Formula	Symmetry	System	Theory	Remark	Result	expt.
Ir3Si2	#167	-	DFT-r2SCAN	-	mean atomic volume 14 Å³/atom	-
GePo	#160	-	DFT-HSE06	without spin-orbit coupling	calculated band gap 0.3 eV	-
Mg3BiN	P63/mmc	-	DFT-HSE06	-	calculated band gap 1.2 eV	-
CoReTh(001) slab	#74	-	DFT-r2SCAN	-	surface energy 2.1 J m⁻²	-
Cd3Cs4Te7	#8	-	r²SCAN+rVV10 with independent particles and HSE06's gap, where absorption reaches 1 per μm	by direct transitions alone, 0.09 eV above the indirect gap	absorption onset (α = 1 μm⁻¹) 1.08 eV	-
BaRbP	#60	-	r²SCAN+rVV10	-	bulk modulus B 15 GPa	-
WSe2	#160	carriers: holes	full matrix elements in PBEsol, on HSE06's bands	-	hole mobility calculated with full matrix elements 410 cm2/V·s	-
ordered LiGa1.5Al0.5AsTe2	#115	-	ensemble Monte Carlo (on r²SCAN's valleys corrected by HSE06)	-	electron drift velocity under an applied field of 100 kV/cm 0.96 10⁷ cm/s	-
Al4Cu	#139	-	DFT-PBEsol	-	bulk modulus B 97 GPa	-
MgBa2O3	#15	-	DD-RSH-CAM with spin-orbit coupling	-	calculated band gap 6.5 eV	-
BaAl4Se7	Pc	(100) surface	DFT-r2SCAN	may be polar	surface energy 0.5 J m⁻²	-
SnBi2S4	#166	-	DFT-r2SCAN	-	mean atomic volume 26 Å³/atom	-
Bi5Pt4Mg3Lu3	#119	-	DFT-r2SCAN	-	ΔEf -0.8 eV/atom	-
C49 ZrSi2	-	-	DFT-r2SCAN	-	bulk modulus B 130 GPa	-
SnIn3Pt3PdTi4Li3	#160	-	HSE06, on the structure from r²SCAN+rVV10, of the electrons alone, at long wavelengths	-	birefringence at the HSE06 level 0.003; refractive index n (HSE06) 4.408	-
GaAs5	#55	-	r²SCAN+rVV10	-	mean atomic volume 24 Å³/atom	-
CaYBiTe2	P4/nmm	-	r²SCAN+rVV10	-	ΔEf -1.4 eV/atom	-
cubic BAs	F-43m	temperature: 300	r²SCAN+rVV10	-	lattice thermal conductivity κL in the c direction at 300 K from the phonon BTE with the r2SCAN functional 1424.94 W/mK; gain in phonon thermal conductivity at 300 K on removing isotope scattering (r2SCAN with a dispersion correction) 17.3 %	thermal conductivity = 1000 W/(m K)
SnInSb9	#160	-	r²SCAN+rVV10, from the optical spectrum	-	free-carrier plasma frequency ωp 2.61 eV	-
Cu2O5S	#12	-	DFT-HSE06	-	calculated band gap 3.5 eV	-
ordered Cd0.25Zn0.75Te	#215	-	HSEsol	-	optical permittivity ε_opt 7.43; lowest optical phonon frequency at Γ 47 cm^-1; frequency of the highest optical mode at the Γ point (LO–TO splitting included) 202 cm^-1	-
GePoO4	I41/a	temperature: 900, bands: hse06, carriers: electrons, doping: 19	perturbation theory (r²SCAN)	-	optical dielectric constant (AMSET input) 5.6	-
BeMgSiO4	#146	-	DFT-r2SCAN	-	calculated band gap 5.7 eV	-
Ti2Sc6O13	#38	-	DFT-r2SCAN	-	mean atomic volume 13 Å³/atom	-
Bi3Se4	#166	-	G₀W₀@r²SCAN	-	excited-electron lifetime at 2 eV from one-shot GW 4.1 fs; electron inelastic mean free path λ at 2 eV in the G0W0 approximation 2.5 nm; electron inelastic mean free path λ at 5 eV in the G0W0 approximation 2.0 nm; G0W0 hole lifetime at 2 eV 17.9 fs; inelastic scattering length of holes at 2 eV in the G0W0 approximation 5.8 nm	-
CaSb2O4	#135	-	DFT-r2SCAN	-	calculated band gap 3.0 eV	-
MgKBr3	#62	-	DFT-HSE06	-	calculated band gap 5.2 eV	-
CuTaO3	R-3c	-	r²SCAN+rVV10	-	mean atomic volume 11 Å³/atom	-
Ta3TiSr4O12	#124	-	DFT-r2SCAN	-	mean atomic volume 13 Å³/atom	-
Ru2Ti3O11	#15	-	r²SCAN, with HSE06's ε∞	-	total (electronic + ionic) dielectric constant 134	-
ordered Zr0.5Ti0.5VO3	#146	-	r²SCAN+U with independent particles and r²SCAN+U's gap, where absorption reaches 1 per μm	by direct transitions alone, 0.11 eV above the indirect gap	absorption onset (α = 1 μm⁻¹) 1.41 eV	-
Ti2AuGdO6	#26	-	DFT-r2SCAN	-	shear modulus G 55 GPa; E 146 GPa	-